According to PBE0@PBE, rhombohedral LiO6SbSr3 (R-3c, No. 167) has a calculated minimum vertical band gap of 5.893 eV. At the HSE06@PBE level, cubic BaO3Zr (Pm-3m, No. 221) shows a calculated minimum vertical band gap of 5.242 eV. In experiments on it, the smallest direct gap is 5.3 eV (cubic perovskite, Gamma-Gamma). According to AM05, tetragonal C5PbSi4 (I-4, No. 82) has a calculated minimum vertical band gap of 2.322 eV. At the B3LYP level, tetragonal BiO4V (P4/nbm, No. 125) (+2.4% strain along [100], no Poisson relaxation) shows a calculated minimum vertical band gap of 2.754 eV. At the r2SCAN meta-GGA level, PbSrSn2O6 (Fm-3m) shows a calculated minimum vertical band gap of 2.197 eV. According to HSE06 hybrid DFT, trigonal Cd2MgSe3 (P3m1, No. 156) (P3m1 ordered phase, 17% dissimilar pairs) has a calculated minimum vertical band gap of 1.833 eV. According to GGA-PBE, monoclinic Ge6PbSi5 (C2, No. 5) has a calculated minimum vertical band gap of 0.544 eV. At the GGA-PBE level, hexagonal AgGeLa3S7 (P63, No. 173) (+1% equibiaxial strain in (0001)) shows a calculated minimum vertical band gap of 2.096 eV. Measurements on unstrained AgGeLa3S7 (hexagonal, P63) find a band gap of 2.5 eV.